Calculated properties

LDA (VWN) gives tetragonal V$_2$CuSi (P4/mmm) (remark: doubtful) a mean Fermi speed of 3.635 10⁵ m/s.

PBEsol gives triclinic Rb$_2$LuGaBrCl$_5$ (P1) (remark: doubtful: the cell and its end members may not have kept one structure) a formation energy referenced to the R$\bar{3}$ phases of Rb$_2$LuGaBr$_6$ and Rb$_2$LuGaCl$_6$ of -1.668 meV atom⁻¹.

PET-OMat-S (machine-learned potential) gives LaPtZn (P-6m2) an average volume per atom of 23 Å³ per atom.

r2SCAN gives rhombohedral BaSnO$_3$ (R$\bar{3}$c) a frequency of the highest optical mode at Γ in the computed cell of 754.0 cm⁻¹.

optPBE-vdW gives InSb-IV (Cmcm) a DOS within ~0.4 eV of E$_F$ of 0.435 states/eV per atom.

r2SCAN+rVV10 gives PdZn3N (Pm-3m) (on the lattice of PdCu3N) a calculated band-gap energy of 0.0 eV.

SevenNet-l3i5 (machine-learned potential) gives Gd2AsO2 (I4/mmm) a G$_{VRH}$ of 25.00 GPa, a VRH Young's modulus of 66.50 GPa, a c$_{11}$ of 133.8 GPa, a c$_{12}$ of 78.81 GPa, a c$_{13}$ of 17.42 GPa and a c$_{33}$ of 110.8 GPa.

PBEsol predicts that trigonal SrLaAu$_2$Sb$_2$ (P$\bar{3}$m1) has a bulk resistivity at room temperature of 98 μΩ·cm.